Computed values

Sn5Se4Te (R-3m) by PET-MAD-S 1.6 (machine-learned potential) => bulk modulus B0 47 GPa
CdRhPdZn (F-43m) by HSE06 hybrid DFT => bulk modulus B0 148 GPa
NbZr3CN3 (Pmm2) by DFT (PBEsol) => bulk modulus B0 274 GPa
magnesium indium selenide (P-42m) by DFT (PBEsol) => bulk modulus B0 33 GPa
CaTi2Ir2 (I4/mmm) by MACE-MPA-0 (machine-learned potential) => bulk modulus B0 116 GPa
LaZrTaO6 (P4_2nm) by SevenNet-l3i5 (machine-learned potential) => bulk modulus B0 174 GPa
Nb3Ti3Ge2Si (P-62m) by DFT (PBEsol) => bulk modulus B0 176 GPa
HfRuIrAl (F-43m) by PET-OMAD-S (machine-learned potential) => bulk modulus B0 218 GPa